Calculated properties

Task: estimate the r²SCAN result for the 121Sb Mössbauer spectrum of RuRhZnSb (F-43m).
Answer: Sb IS vs. InSb 2.74 mm/s and electric quadrupole interaction parameter eQV_zz for antimony 0.00 mm/s

Q: What does r2SCAN+rVV10 give for the 121Sb Mössbauer effect in NaCa3Sb2H (Immm, #71)?
A: The Sb IS vs. InSb is 1.71 mm/s, the electric quadrupole interaction parameter eQV_zz for antimony is -1.21 mm/s, the principal component of the electric field gradient at the antimony site is 2.76 ×10²¹ V/m² and the EFG asymmetry (Sb) is 0.16.

Q: What does r2SCAN+rVV10 give for the 121Sb Mössbauer effect in RbLiSbCl6 (P312, #149)?
A: The Sb IS vs. InSb is -4.26 mm/s, the electric quadrupole interaction parameter eQV_zz for antimony is 0.16 mm/s, the principal component of the electric field gradient at the antimony site is -0.37 ×10²¹ V/m² and the EFG asymmetry (Sb) is 0.00.

Task: estimate the r²SCAN result for the 121Sb Mössbauer effect in LaNiPdSbAs (P4/nmm, #129).
Answer: Sb IS vs. InSb 0.15 mm/s, electric quadrupole interaction parameter eQV_zz for antimony 8.98 mm/s, principal component of the electric field gradient at the antimony site -20.5 ×10²¹ V/m² and EFG asymmetry (Sb) 0.00